Formula	Space group	Case	Theory	Result
monoclinic Bi$_{2}$Pd(SeO$_{3}$)$_{4}$	P2$_{1}$/c	-	r2SCAN	static dielectric constant ε$_{0}$ 17.4
K2B2S7	C2/c	at 600 K	r2SCAN	cubic-to-harmonic force ratio in percent at classical thermal displacements 23; percent 4-phonon contribution to τ⁻¹ of heat-carrying phonons 22; percentage contribution of tunneling to thermal conductivity 37
Ca3Gd4O9	R3	-	HSE06	ε$_{∞}$ 3.57; n 1.89; double refraction 0.005; reflectance R (hν < E$_{g}$) 0.095; electronic polarizability 27.6 Å³ per formula unit
rhombohedral Ni$_{2}$MnSnO$_{6}$	R3	for T = 600 K	r²SCAN+U	cubic-to-harmonic force ratio in percent at classical thermal displacements 20; percent 4-phonon contribution to τ⁻¹ of heat-carrying phonons 4; percentage contribution of tunneling to thermal conductivity 5